DFT results

HSE gives interstitial O near the interface of amorphous HfO2 on amorphous In3GaZn2O8 (1.8 Å into the amorphous In3GaZn2O8 from interface 1, bonded to 1 Hf + 1 In + 1 O at charge +2, bonded to 2 Hf + 1 Zn at charge -2) (remark: one site in one model; its depth differs with its charge; this method missed its lab check) a Fermi contact coupling of 17O at the atom carrying the most spin, charge state -1 of -48.8 MHz.
r²SCAN+rVV10 predicts that NbCl5 on a Si(100)-(2×1) slab whose dimer atoms each carry one H (molecular adsorption, coverage 0.85 nm⁻²) has a shortest interfacial Nb-H bond, adsorbate Nb to substrate H of 2.03 Å and a largest change in Nb-Cl bond length on adsorption of 0.060 Å.
LAK on r²SCAN geometries gives an H atom (neighbours In at 1.80 Å (which has 4 O), In at 2.03 Å (5 O); nearest O at 2.64 and 2.76 Å) at an O vacancy holding one H (charge -1; as H on metal; the missing O was bonded to 2 In and 1 Zn; nearest metals In at 1.9 Å, Zn at 2.1 Å, In at 2.2 Å, In at 3.2 Å and Zn at 3.6 Å) in a-InZnO (In:Zn = 1:1) (remark: such values missed their lab check, which had only other elements; a learned potential made the glass; the structure isn't a minimum in HSE06; it may ionize in a larger cell; metals trap two of the electrons, and in HSE06 such forms are almost never as stable as charge +1) a ²H QCC (C_Q) of 0.076 MHz and a quadrupolar asymmetry of 0.02.
transition-state theory on rev-vdW-DF2//r²SCAN+rVV10 predicts that the etch step *TiF2 + HCl(g) → *TiF2-Cl + H (on 1 O) (HCl splitting its H-Cl bond) on fluorinated rutile TiO2(110) (5.2 terminal F/nm², 5.2 bridging F/nm²) (initial bond lengths of one Ti at the site: Ti–O 1.86, 1.90, 1.90, 2.02 Å and Ti–F 1.97, 1.97 Å, 1.15 nm² cell) (remark: not checked against measurements; a lower path may exist; a surface atom is also pulled from its site; sensitive to the slab's thickness; the surface is metastable, as it has a lower form) has a log10 of the rate per vacant site in s⁻¹ for barrier crossing from the gas phase, 1 Torr and 25 °C of -19.0, a log10 of the rate per vacant site in s⁻¹ for barrier crossing from the gas phase, 1 Torr and 250 °C of -10.0, a log10 of the rate per vacant site in s⁻¹ for barrier crossing from the gas phase, 1 Torr and 600 °C of -5.2, a log10 of the rate constant (s⁻¹) from the adsorbed state at 25 °C of -12.5 and a log10 of the rate constant (s⁻¹) from the adsorbed state at 250 °C of -2.6.
HISS predicts that Pd on Al's site in α-Al2O3 (R-3c) (net spin 1 μB at charge -2 and 0 μB at charge -3) (remark: such values missed their lab check) has a photoluminescence linewidth at 0 K for recombination of a valence-band hole with the defect in charge state -3 of 0.57 eV.
rev-vdW-DF2 gives CCHCHCHCC adsorbed on the Mo (321) facet a net atoms-in-molecules (AIM) charge of the adsorbate of -2.56 e, a ΔWF on adsorption, 1.11 nm² per adsorbate of -0.27 eV and a maximum harmonic vibrational wavenumber of the adsorbate of 3058 cm-1.
rev-vdW-DF2 on r²SCAN+rVV10 geometries gives single Ru atom on freestanding monolayer 1H-WS2 with an O_S substitutional defect in the upper face (remark: the same calculation in r2SCAN+rVV10 missed its lab check) an E_bind at the most favourable binding site, free-atom reference, positive when bound of 2.87 eV, an energy at the penetration transition state, referenced to the free atom of 0.75 eV, a ΔE at the most stable site, relative to an adatom on the defect-free sheet of 0.00 eV and a transition-state energy for passing through the sheet, relative to an adatom on the pristine sheet of 3.63 eV.
r²SCAN predicts that wurtzite GaN with Mg on 16.7% of the cation sites and Nb on 8.33% of the cation sites (stress-free, one quasi-random Ga36Mg8Nb4N48 cell, single domain) (remark: not checked against measurements) has an e33 of 1.00 C/m2, an e31 of -0.37 C/m2, an e15 of -0.24 C/m2 and an effective piezoelectric stress coefficient e31,f of a clamped film of -0.69 C/m2.